When trigonal PbMgSSe (P3m1) is calculated with DFT (PBEsol) (remark: doubtful: it includes the strain energy of another functional's geometry), the formation energy per atom is -0.8 eV atom⁻¹.
When monoclinic Ge₆SSe₂Te₃ (C2/m) is calculated with DFT-LDA (remark: doubtful: the gap is so narrow that the bands may be crossed or inverted), the calculated energy gap is 0.1 eV.
We ran rev-vdW-DF2 on monoclinic WMo₃S₄Te₄ (Pm) (biaxially strained by -3% in the (001) plane) and found that its largest Mo–ligand distance in the first coordination shell is 2.725 Å and its lattice strain Δd/d_0 of the (001) planes is 1.510 %.
When orthorhombic B₄NPAs₂ (Pmm2) (under an applied pressure of 1.5 GPa) is calculated with PBE+D3(BJ) (remark: doubtful: the k-mesh, or the interpolation on it, may be too coarse), the cell parameter a is 3.117 Å, the cell length c is 5.451 Å, the min. P–1NN distance is 1.763 Å and the largest P–ligand distance in the first coordination shell is 1.776 Å.